* stannite Cu$_{2}$CdSnTe$_{4}$: r²SCAN+rVV10 crystallographic density D$_{x}$ 6.06 g/cm^3, energy relative to competing phases 13 meV/atom, crystal binding energy relative to isolated atoms 3.11 eV/atom [expt.: density 6.1318 g/cm³ (tetragonal, calculated from lattice parameters, X-ray diffraction)]
* Ca$_{16}$PdSi$_{7}$O$_{32}$ (Cm, no. 8): r2SCAN crystallographic density D$_{x}$ 3.11 g/cm^3, energy relative to competing phases 48 meV/atom, crystal binding energy relative to isolated atoms 6.01 eV/atom
* Ni$_{2}$TiO$_{4}$ (P4$_{1}$22, no. 91): r2SCAN crystallographic density D$_{x}$ 5.23 g/cm^3, energy relative to competing phases 69 meV/atom, crystal binding energy relative to isolated atoms 5.65 eV/atom
* Li$_{2}$FeScSi$_{4}$O$_{12}$ (C2, no. 5): r²SCAN+U crystallographic density D$_{x}$ 3.23 g/cm^3, energy relative to competing phases 2 meV/atom
* SrCuN (Pnma): r2SCAN crystallographic density D$_{x}$ 5.15 g/cm^3, energy relative to competing phases -45 meV/atom, crystal binding energy relative to isolated atoms 4.04 eV/atom
* SbAsTe$_{3}$ (Pnma, no. 62): r²SCAN+D4 crystallographic density D$_{x}$ 5.92 g/cm^3, energy relative to competing phases 29 meV/atom
* Y$_{7}$BeIn$_{8}$Te$_{16}$ (C2, no. 5): r2SCAN crystallographic density D$_{x}$ 5.61 g/cm^3, energy relative to competing phases 72 meV/atom, crystal binding energy relative to isolated atoms 3.78 eV/atom, density of states at the Fermi energy 0.09 per eV per atom
* Sr$_{3}$IrZn$_{3}$ (Cmcm, no. 63): r²SCAN+rVV10 crystallographic density D$_{x}$ 6.16 g/cm^3, energy relative to competing phases 48 meV/atom, crystal binding energy relative to isolated atoms 2.87 eV/atom, density of states at the Fermi energy 0.46 per eV per atom
* Ca$_{3}$InP$_{3}$ (Pnma, no. 62): r2SCAN crystallographic density D$_{x}$ 3.22 g/cm^3, energy relative to competing phases -15 meV/atom, crystal binding energy relative to isolated atoms 3.85 eV/atom [expt.: density 3.25 g/cm³ (orthorhombic, X-ray density)]
* Na2CdS2 (P3m1): r²SCAN+rVV10 crystallographic density D$_{x}$ 3.40 g/cm^3, energy relative to competing phases 37 meV/atom, crystal binding energy relative to isolated atoms 3.02 eV/atom
* ScNi2Ga (Fm-3m): r2SCAN crystallographic density D$_{x}$ 7.19 g/cm^3, energy relative to competing phases 28 meV/atom, crystal binding energy relative to isolated atoms 4.59 eV/atom, density of states at the Fermi energy 0.58 per eV per atom
* Sc$_{2}$PtSi$_{3}$ (P2$_{1}$/m, no. 11): r2SCAN crystallographic density D$_{x}$ 6.31 g/cm^3, energy relative to competing phases 73 meV/atom, crystal binding energy relative to isolated atoms 5.48 eV/atom, density of states at the Fermi energy 0.35 per eV per atom
* NiMo$_{2}$S$_{4}$ (P-3m1, no. 164): r²SCAN+rVV10 crystallographic density D$_{x}$ 5.72 g/cm^3, energy relative to competing phases 194 meV/atom, crystal binding energy relative to isolated atoms 4.83 eV/atom, density of states at the Fermi energy 0.42 per eV per atom
* Cd$_{3}$Bi$_{4}$Sb$_{2}$ (P-1, no. 2): r²SCAN+rVV10 crystallographic density D$_{x}$ 8.94 g/cm^3, energy relative to competing phases 108 meV/atom, crystal binding energy relative to isolated atoms 2.13 eV/atom, density of states at the Fermi energy 0.39 per eV per atom
* Y$_{11}$RhF$_{36}$ (P1, no. 1): PBE0 crystallographic density D$_{x}$ 5.22 g/cm^3, energy relative to competing phases 82 meV/atom
* TaN (P-62m): r²SCAN+rVV10 crystallographic density D$_{x}$ 14.34 g/cm^3, energy relative to competing phases -112 meV/atom, crystal binding energy relative to isolated atoms 8.00 eV/atom, density of states at the Fermi energy 0.08 per eV per atom [expt.: density 14.36 g/cm³ (hexagonal, theoretical (X-ray) density), cohesive energy 7.8 eV per atom (hexagonal, atomization enthalpy at 298 K, thermochemical cycle)]
* InRuO$_{4}$ (P2/c, no. 13): r2SCAN crystallographic density D$_{x}$ 6.65 g/cm^3, energy relative to competing phases -2 meV/atom, crystal binding energy relative to isolated atoms 4.72 eV/atom
* InSnCl$_{3}$ (R-3, no. 148): vdW-DF-cx crystallographic density D$_{x}$ 3.74 g/cm^3, energy relative to competing phases 37 meV/atom
* Y$_{24}$AgAl$_{7}$O$_{48}$ (Cm, no. 8): r2SCAN crystallographic density D$_{x}$ 5.05 g/cm^3, energy relative to competing phases 35 meV/atom, crystal binding energy relative to isolated atoms 6.91 eV/atom
* Pb$_{15}$WS$_{48}$ (P1, no. 1): r²SCAN+rVV10 crystallographic density D$_{x}$ 4.73 g/cm^3, energy relative to competing phases 107 meV/atom, crystal binding energy relative to isolated atoms 3.42 eV/atom
* Bi$_{31}$RuO$_{32}$Se$_{16}$ (P4mm, no. 99): r2SCAN crystallographic density D$_{x}$ 9.34 g/cm^3, energy relative to competing phases 36 meV/atom, crystal binding energy relative to isolated atoms 3.61 eV/atom, density of states at the Fermi energy 0.00 per eV per atom
* Ni2GaGe3 (R3m): r2SCAN crystallographic density D$_{x}$ 7.46 g/cm^3, energy relative to competing phases 39 meV/atom, crystal binding energy relative to isolated atoms 4.16 eV/atom, density of states at the Fermi energy 0.31 per eV per atom
* Na$_{2}$Ca$_{3}$Si$_{3}$O$_{10}$ (C2/c, no. 15): r2SCAN crystallographic density D$_{x}$ 2.89 g/cm^3, energy relative to competing phases -11 meV/atom, crystal binding energy relative to isolated atoms 5.89 eV/atom
* wurtzite ZnTe (P63mc): r2SCAN crystallographic density D$_{x}$ 5.61 g/cm^3, energy relative to competing phases 6 meV/atom, crystal binding energy relative to isolated atoms 2.43 eV/atom [expt.: ZnTe (F-43m): cohesive energy 2.28 eV per atom (heats of formation); ZnTe (zincblende, F-43m): density 5.6 g/cm³ (300 K)]